Within HSE06+D3(BJ), TaNbPdS6 (Cm) is found to have an average volume per atom of 18.1 Å³ per atom.
barium silver bismuth selenide (BaAgBiSe3) (#11) was studied in HSE06, where its average volume per atom equals 29.2 Å³ per atom.